{"formula": "triclinic copper titanium sulfide CuTi₅S₁₀", "sg": "P1̄", "xc": "r2SCAN", "copper electric field gradient (Vzz) [×10²¹ V/m²]": 1.07, "Cu-site field-gradient asymmetry parameter": 0.05, "unsigned quadrupole coupling constant (QCC) of Cu [MHz]": 5.70, "highest-frequency Cu NQR line [MHz]": 2.85}
{"formula": "rhombohedral Ca-Ni-Sn compound Ca₃Ni₈Sn", "sg": "R3m", "case": "119Sn Mössbauer effect", "xc": "r2SCAN", "Sn IS vs. CaSnO₃ or SnO₂ [mm/s]": 1.83, "quadrupole splitting ΔEQ of Sn [mm/s]": -0.07, "tin electric field gradient (Vzz) [×10²¹ V/m²]": 0.86, "Sn-site field-gradient asymmetry parameter": 0.00}
{"formula": "orthorhombic erbium antimonide Er₅Sb₃", "sg": "Pnma", "xc": "r2SCAN+rVV10", "σ_abs/V for a small spherical nanoparticle in water at λ = 400–700 nm [μm²/μm³]": 16, "σ_abs/V for a small spherical nanoparticle in water at λ = 700–1350 nm [μm²/μm³]": 7.8}
{"formula": "tetragonal Rh-Ir-Ga compound Rh₄IrGa₅", "sg": "P4/mmm", "xc": "r2SCAN", "average partial charge on rhodium by Bader partitioning [e]": -0.66, "average partial charge on iridium by Bader partitioning [e]": -0.91, "average partial charge on gallium by Bader partitioning [e]": 0.71}
{"formula": "C5H3Br2N", "sg": "Pnma", "xc": "r2SCAN+rVV10", "conduction-band effective mass along a [mₑ]": 2.4, "effective electron mass in the b direction [mₑ]": 3.1, "electron mass parallel to the c-axis [mₑ]": 21}
{"formula": "Na3Bi2Cl9", "sg": "P321", "xc": "r2SCAN+rVV10 shifted to the HSE06 gap", "zero-frequency electronic refractive index": 1.84, "high-frequency dielectric constant": 3.40, "589 nm refractive index": 1.91, "zero-frequency electronic birefringence Δn(0)": 0.037, "birefringence (λ = 589 nm)": 0.043, "Abbe number (νd)": 18}
{"formula": "tetragonal Sr-Zn-Ga compound SrZn₂Ga₆", "sg": "P4/mmm", "xc": "r2SCAN", "Zn 3d orbital occupancy per atom": 10, "Zn 3d-band center vs. EF (occupied states) [eV]": -7.74, "Ga 4s orbital occupancy per atom": 1.3, "Ga 4s-band center vs. EF (occupied states) [eV]": -5.67, "Ga 4p orbital occupancy per atom": 2.2, "Ga 4p-band center vs. EF (occupied states) [eV]": -3.92}
{"formula": "cubic silver vanadium telluride AgV₄Te₈", "sg": "F4̄3m", "xc": "r2SCAN+rVV10", "shortest V–Te distance [Å]": 2.67, "shortest Ag–Te distance [Å]": 2.68}
{"formula": "monoclinic PtY₄Se₂S", "sg": "P2/m", "xc": "r2SCAN", "N(EF) [per eV per atom]": 0.50}
{"formula": "Rh5Ga2P", "sg": "Pbam", "xc": "r2SCAN", "formation energy per atom [eV atom⁻¹]": -0.65}
{"formula": "InGaTe", "sg": "P3m1", "xc": "r2SCAN+rVV10", "imaginary part of the dielectric constant due to interband transitions at 3 eV": 12, "imaginary part of the dielectric constant due to interband transitions at 5 eV": 3.4}
{"formula": "tetragonal Ba-Pt-Ga-Al compound Ba₂PtGaAl₂", "sg": "P4mm", "xc": "r2SCAN", "ε1 at 633 nm": -4.4, "imaginary part of the dielectric function at 633 nm": 18}
{"formula": "tetragonal lanthanum cobalt ruthenium germanide LaCoRuGe₂", "sg": "I4̄m2", "xc": "r2SCAN", "formation energy per atom [eV atom⁻¹]": -0.61}
{"formula": "orthorhombic Mg-Co-Sn compound MgCo₂Sn₂", "sg": "Pmmn", "xc": "r2SCAN", "mean atoms-in-molecules (AIM) basin volume for Mg [Å3]": 5.8, "mean atoms-in-molecules (AIM) basin volume for Co [Å3]": 16.9, "mean atoms-in-molecules (AIM) basin volume for Sn [Å3]": 23.4}
{"formula": "tetragonal Sc₃Ni₂B₂N₃", "sg": "I4/mmm", "xc": "r2SCAN", "atomic volume [Å3/atom]": 10.3}
{"formula": "rhombohedral Zn-Ga-Al compound Zn₂Ga₃Al₆", "sg": "R3̄m", "xc": "r2SCAN", "shortest Zn–Al distance [Å]": 2.75, "shortest Ga–Al distance [Å]": 2.83}
{"formula": "AcBr3", "sg": "P63/m", "xc": "r2SCAN+rVV10", "mean atoms-in-molecules (AIM) basin volume for Ac [Å3]": 23.9, "mean atoms-in-molecules (AIM) basin volume for Br [Å3]": 34.8}
{"formula": "rhombohedral Sc-Ni-Pd-In compound Sc₄Ni₂PdIn", "sg": "R3̄m", "xc": "r2SCAN", "imaginary part of the dielectric constant due to interband transitions at 0.5 eV": 108, "imaginary part of the dielectric constant due to interband transitions at 0.75 eV": 37, "imaginary part of the dielectric constant due to interband transitions at 1 eV": 16, "imaginary part of the dielectric constant due to interband transitions at 1.25 eV": 9.1, "imaginary part of the dielectric constant due to interband transitions at 1.5 eV": 6.6, "imaginary part of the dielectric constant due to interband transitions at 2 eV": 11}
{"formula": "tetragonal Ca-Rh-Sn compound CaRh₄Sn₆", "sg": "I4̄2m", "case": "119Sn Mössbauer effect", "xc": "r2SCAN", "⟨δ⟩ relative to CaSnO₃ or SnO₂ [mm/s]": 1.90}
{"formula": "orthorhombic MgLiAsO₄", "sg": "Pnma", "xc": "r2SCAN shifted to the HSE06 gap", "threshold energy for direct absorption of 1 per micrometer [eV]": 6.16, "calculated excess of the optical onset over the energy gap [eV]": 0.37, "threshold energy for direct absorption of 10 per micrometer [eV]": 6.72, "direct absorption coefficient at 589 nm [per μm]": 0.00, "ideal solar cell efficiency for a 0.5 μm thick absorber with direct absorption only [%]": 0.0}
{"formula": "B2 CoHf", "xc": "r2SCAN", "free-carrier plasma energy without interband screening [eV]": 4.71, "position of the lowest plasmon resonance [eV]": 16.15, "solar absorptance at zero transmittance [%]": 51, "T_vis of a 10 nm film [%]": 29, "average imaginary part of the interband relative permittivity (800–2500 nm)": 18}
{"formula": "monoclinic nickel platinum germanide Ni₂Pt₆Ge", "sg": "C2/m", "xc": "r2SCAN", "nickel electric field gradient (Vzz) [×10²¹ V/m²]": 1.36, "Ni-site field-gradient asymmetry parameter": 0.65, "unsigned quadrupole coupling constant (QCC) of Ni [MHz]": 5.33, "highest-frequency Ni NQR line [MHz]": 2.85, "germanium electric field gradient (Vzz) [×10²¹ V/m²]": 8.20, "Ge-site field-gradient asymmetry parameter": 0.79}
{"formula": "triclinic CmCl₅", "sg": "P1̄", "xc": "r2SCAN+rVV10", "m*_DOS,h [mₑ]": 12, "300 K effective density of valence-band states NV [per cm³]": 1.1e+21, "ΔE to next VB (same spin) [eV]": 0.00}
{"formula": "Sr2Pd4AgBi3", "sg": "P-4m2", "xc": "r2SCAN+rVV10", "strontium 4d density of states at the Fermi energy per eV per strontium atom": 0.39, "palladium 4d density of states at the Fermi energy per eV per palladium atom": 0.31, "silver 4d density of states at the Fermi energy per eV per silver atom": 0.046, "bismuth 6s density of states at the Fermi energy per eV per bismuth atom": 0.035, "bismuth 6p density of states at the Fermi energy per eV per bismuth atom": 0.58}